First-principles data

At the optPBE-vdW level, the neutral zinc vacancy (VZn) in La3ZnO (lanthanum zinc oxide) [Imma] (30-site supercell, all Δμ = 0 relative to the elemental phases) (remark: doubtful: it includes the strain energy of another functional's geometry) shows a ΔEf of 1.8 eV.
According to GGA-PBEsol, a neutral Ca vacancy in CaNi3Al2 [P6/mmm] (36-atom cell, from the pure elements) has a ΔEf of 2.5 eV.